Simulation summary

According to DFT-r2SCAN, Ti₄MnRh (#123) has an absorptive part of the interband relative permittivity at 0.5 eV of 90, an absorptive part of the interband relative permittivity at 0.75 eV of 59, an absorptive part of the interband relative permittivity at 1 eV of 36, an absorptive part of the interband relative permittivity at 1.25 eV of 29, an absorptive part of the interband relative permittivity at 1.5 eV of 28 and an absorptive part of the interband relative permittivity at 2 eV of 28. According to DFT-r2SCAN, Pd₃Pt₄In₂ (#12) has an absorptive part of the interband relative permittivity at 0.5 eV of 73, an absorptive part of the interband relative permittivity at 0.75 eV of 54, an absorptive part of the interband relative permittivity at 1 eV of 44, an absorptive part of the interband relative permittivity at 1.25 eV of 37, an absorptive part of the interband relative permittivity at 1.5 eV of 34 and an absorptive part of the interband relative permittivity at 2 eV of 22.